DFT results

MgZnS2 (R-3m) was studied in GGA-PBEsol (remark: without LO-TO splitting), where its highest-frequency Γ mode without LO–TO splitting equals 468 1/cm. Within GGA-PBEsol, GaAlIn2As2PSb (Pm) is found to have a G$_H$ of 29.80 GPa, a Young's modulus (Voigt–Reuss–Hill average) of 76.57 GPa, a highest zone-center phonon frequency of the computed cell of 385.4 1/cm, a mixing energy relative to GaAl$_3$As$_2$PSb and GaIn$_3$As$_2$PSb in the Pm structure of -5.424 meV/atom, a Poisson's ratio from the Hill-averaged bulk and shear moduli of 0.285 and an empirically estimated Vickers hardness of 4.499 GPa. Within r²SCAN, intermetallic V$_3$Al (P4/mmm, No. 123) is found to have an a-axis lattice constant of 3.067 Å, a cell length c of 5.847 Å, a ρ$_{calc}$ of 5.429 g/cc, an average nearest-neighbour interatomic distance of 2.578 Å, a d$_{min}$(Al–first shell) of 2.697 Å and a longest center-to-vertex distance in the Al coordination polyhedron of 3.067 Å. the cesium thallium chloride Cs$_2$TlCl$_5$ (I4mm, No. 107) was studied in HLE16, where its one-third of the trace of the high-frequency dielectric tensor equals 2.356 and its polarization-averaged long-wavelength refractive index equals 1.535. Pb3InO (Pm-3m) was studied in LDA+U, where its atomic volume equals 24 Å^3/atom. Within r2SCAN+D3(BJ)-ATM, Li$_5$AgH$_4$At$_2$ (C222, No. 21) (remark: without LO-TO splitting) is found to have a highest-frequency Γ mode without LO–TO splitting of 906 1/cm. Within RPA@r2SCAN, intermetallic VNi$_2$Ag (P4/mmm, No. 123) is found to have a formation enthalpy of 0.0 eV/atom. the scandium indium nitride ScIn$_2$N$_3$ (P$\bar{3}$m1, No. 164) (-1.5% biaxial strain in the (0001) plane) was studied in GGA-PBEsol (remark: without LO-TO splitting), where its highest-frequency Γ mode without LO–TO splitting equals 605 1/cm. the hafnium scandium gallium antimonide HfSc$_3$Ga$_4$Sb$_4$ (I4mm, No. 107) was studied in OFR2, where its density of states N(E) averaged over approximately E$_F$ ± 0.4 eV equals 0.432 states/eV per atom. Within GFN1-xTB (tight binding), the thallium gallium aluminum arsenide TlGa$_2$Al$_3$As$_6$ (P3m1, No. 156) is found to have a wavenumber of the lowest-lying optical phonon at the Brillouin zone centre (negative if imaginary) of 13.01 1/cm. Zn$_3$Se$_2$Te (Pmm2, No. 25) was studied in PET-OMat-S (machine-learned potential), where its wavenumber of the lowest-lying optical phonon at the Brillouin zone centre (negative if imaginary) equals 39.50 1/cm. the titanium copper germanide TiCu$_2$Ge (P4/mmm, No. 123) was studied in r2SCAN+rVV10, where its atomic volume equals 13 Å^3/atom.